| formula | space group | system | method | density of states within about 0.4 eV of the Fermi energy [states/eV per atom] |
|---|---|---|---|---|
| GaAl2N2As | P1 | - | DFT-r2SCAN | 0.052 |
| Ni12Sn3Bi | P4/mmm | substitutional Zn on the Ni site (site 3 of 5), dopant: Zn, 8.33% | DFT-r2SCAN | 0.680 |
| silicon telluride | - | 2D sheet | DFT-PBEsol | 0.340 |
| Ca2AgIn8 | P4/mmm | neutral native In interstitial, supercell size: 44 atoms | vdW-DF3-opt1 | 0.426 |